DFT results

boron nitride (F-43m, No. 216), H–C defect pair (H_i–C_N), q = -1, S = 1/2, approximate Cs symmetry / r2SCAN on HSE06 geometries (remark: this charge is never the stable one) / net unpaired spin on all boron atoms combined 0.69 electrons / net unpaired spin on all carbon atoms combined 0.01 electrons / net unpaired spin on all hydrogen atoms combined 0.07 electrons / net unpaired spin on all nitrogen atoms combined 0.23 electrons
magnesia, Na–B defect pair (Na_Mg–B_Mg), q = -1, S = 1/2, approximate Cs symmetry / r2SCAN on HSE06 geometries / net unpaired spin on all boron atoms combined 0.64 electrons / net unpaired spin on all magnesium atoms combined 0.07 electrons / net unpaired spin on all sodium atoms combined 0.01 electrons / net unpaired spin on all oxygen atoms combined 0.29 electrons
gallium(III) nitride, F–B defect pair (F_i–B_Ga), q = 0, S = 1/2, approximate Cs symmetry / PBEsol on HSE06 geometries / net unpaired spin on all boron atoms combined 0.01 electrons / net unpaired spin on all fluorine atoms combined 0.07 electrons / net unpaired spin on all gallium atoms combined 0.02 electrons / net unpaired spin on all nitrogen atoms combined 0.89 electrons
beta-Si3N4 (P63/m), B on Si's site next to Ge on Si's site, charge 0, spin 1/2, about Cs symmetry / r2SCAN on HSE06 geometries / net unpaired spin on all boron atoms combined -0.01 electrons / net unpaired spin on all germanium atoms combined -0.01 electrons / net unpaired spin on all nitrogen atoms combined 1.02 electrons / net unpaired spin on all silicon atoms combined 0.00 electrons